Computed values

crystal	system	functional	result
triply charged cation [Ru(NH3)6]³⁺ in water	octahedral, S = 1/2	ωB97M-V/SMD//B3LYP-D4 with no outer waters	intrinsic atomic orbital (IAO) charge of the Ru atom 1.24 e; avg. IAO charge per bound NH3 0.29 e; most positive H atomic charge (IAO) 0.350 e; spin density condensed to the ruthenium atom 1.03
[Ru(C3H5O3)(H2O)4]²⁺ complex in water	octahedral, doublet, ligand bound by 1 alcohol OH and 1 carboxyl O, protonated at coordinated alcohol O; ligand, in any protonation state: L-lactate	ωB97M-V/SMD//B3LYP-D4 with no outer waters	intrinsic atomic orbital (IAO) charge of the Ru atom 1.41 e; intrinsic atomic orbital charge on the L-lactate ligand -0.36 e; ⟨q_IAO⟩ of the H₂O ligands 0.24 e; most positive H atomic charge (IAO) 0.456 e; spin density condensed to the ruthenium atom 0.91
aqueous [Ru(C2H4NO2)(H2O)4]⁺	octahedral, singlet, ligand bound by 1 amine N and 1 carboxyl O; ligand, in any protonation state: glycinate	ωB97M-V/SMD//B3LYP-D4 with no outer waters	intrinsic atomic orbital (IAO) charge of the Ru atom 0.86 e; intrinsic atomic orbital charge on the glycinate ligand -0.49 e; ⟨q_IAO⟩ of the H₂O ligands 0.16 e; most positive H atomic charge (IAO) 0.434 e
aqueous [RuF(OH)2(H2O)3]⁺	octahedral, triplet	ωB97M-V/SMD//B3LYP-D4 with no outer waters	intrinsic atomic orbital (IAO) charge of the Ru atom 1.71 e; partial charge of the coordinated fluorine atom in the intrinsic atomic orbital basis -0.56 e; IAO group charge averaged over the hydroxide ligands -0.38 e; ⟨q_IAO⟩ of the H₂O ligands 0.20 e; most positive H atomic charge (IAO) 0.455 e; spin density condensed to the ruthenium atom 1.57
[Ru(NH2OH)(OH)(H2O)4]²⁺ complex in water	octahedral, doublet, ligand bound by 1 amine N, protonated at O on N; ligand, in any protonation state: hydroxylamine	ωB97M-V/SMD//B3LYP-D4 with no outer waters	intrinsic atomic orbital (IAO) charge of the Ru atom 1.31 e; q_IAO(NH2OH ligand) 0.32 e; ⟨q_IAO⟩ of the H₂O ligands 0.20 e; IAO partial charge of the OH ligand -0.45 e; most positive H atomic charge (IAO) 0.450 e; spin density condensed to the ruthenium atom 0.84
aqueous [RuF4(OH)(H2O)]²⁻	octahedral, doublet	ωB97M-V/SMD//B3LYP-D4 with no outer waters	intrinsic atomic orbital (IAO) charge of the Ru atom 1.47 e; mean IAO charge of the coordinated fluorine atoms -0.75 e; IAO partial charge of the OH ligand -0.62 e; aqua ligand charge (IAO) 0.15 e; most positive H atomic charge (IAO) 0.431 e; spin density condensed to the ruthenium atom 0.89
[Ru(OH)4(H2O)2](aq)	triplet state, octahedral geometry	ωB97M-V/SMD//B3LYP-D4 with no outer waters	intrinsic atomic orbital (IAO) charge of the Ru atom 1.66 e; IAO group charge averaged over the hydroxide ligands -0.50 e; ⟨q_IAO⟩ of the H₂O ligands 0.17 e; most positive H atomic charge (IAO) 0.441 e; spin density condensed to the ruthenium atom 1.62
aqueous [RuF2(OH)2(H2O)2]	octahedral, triplet	ωB97M-V/SMD//B3LYP-D4 with no outer waters	intrinsic atomic orbital (IAO) charge of the Ru atom 1.74 e; mean IAO charge of the coordinated fluorine atoms -0.61 e; ⟨q_IAO⟩ of the H₂O ligands 0.18 e; IAO group charge averaged over the hydroxide ligands -0.44 e; most positive H atomic charge (IAO) 0.445 e; spin density condensed to the ruthenium atom 1.61